Computed values

[PBEsol on r²SCAN+rVV10 geometries] wurtzite Al₀.₆₇Sc₀.₃₃N(0001) thin-film capacitor with its top and bottom Pt(111) electrodes shorted together, 8 cation planes thick, ordered alloy with zigzag chains of the rarer cation, fcc Pt strained to fit the film, abrupt single-domain model, with 1/3 H added for each outermost cation at its top interface, polarized away from the top interface (remark: not checked against measurements): shift of the top interface's electron barrier from the stoichiometric interface's = 0.16 eV
[PBEsol on r²SCAN+rVV10 geometries] a shorted capacitor of polar (Pca21) Hf0.5Zr0.5O2 (001) between Mo(110) electrodes, 8 cation planes thick, ordered alloy, bcc Mo strained to fit the film, abrupt single-domain model, polarization counted from cubic fluorite, with 1/2 N added for each outermost cation at its top interface, polarized toward the top interface (remark: not checked against measurements): shift of the top interface's electron barrier from the stoichiometric interface's = 0.17 eV
[PBEsol on r²SCAN+rVV10 geometries] wurtzite Al₀.₆₇Sc₀.₃₃N(0001) thin-film capacitor with its top and bottom Al(111) electrodes shorted together, 8 cation planes thick, ordered alloy with zigzag chains of the rarer cation, fcc Al strained to fit the film, abrupt single-domain model, with 1/3 F added for each outermost cation at its top interface, polarized toward the top interface (remark: not checked against measurements; an electrode reconstructed; an electrode reconstructed in the reference capacitor): shift of the top interface's electron barrier from the stoichiometric interface's = -0.41 eV
[PBEsol on r²SCAN+rVV10 geometries] a shorted capacitor of tetragonal (P4mm) PbTiO3 (001) between Pt(001) electrodes, 17 cation planes thick, ending in TiO2, fcc Pt strained to fit the film, abrupt single-domain model, with Sn in place of all the outermost cations at its top interface, polarized toward the top interface (remark: not checked against measurements; carriers spilled into the film in r2SCAN+rVV10, so barriers and fields reflect a pinned band edge, not the interface): shift of the top interface's electron barrier from the stoichiometric interface's = 1.97 eV
[RPBE on r²SCAN+rVV10 geometries] ferroelectric Pca2_1 Hf₀.₅Zr₀.₅O₂(001) film sandwiched between W(110) electrodes under short-circuit conditions, 8 cation planes thick, ordered alloy, bcc W strained to fit the film, abrupt single-domain model, polarization counted from cubic fluorite, with 1/6 O removed for each outermost cation at its top interface, polarized away from the top interface (remark: not checked against measurements): shift of the top interface's electron barrier from the stoichiometric interface's = -0.05 eV
[RPBE on r²SCAN+rVV10 geometries] ferroelectric Pca2_1 Hf₀.₅Zr₀.₅O₂(111) film sandwiched between Ru(0001) electrodes under short-circuit conditions, 6 cation planes thick, ordered alloy, hcp Ru strained to fit the film, abrupt single-domain model, polarization counted from cubic fluorite, with W in place of all the outermost cations and 1 O added for each outermost cation at its top interface, polarized toward the top interface (remark: not checked against measurements; the film became distorted at an interface): shift of the top interface's electron barrier from the stoichiometric interface's = -0.56 eV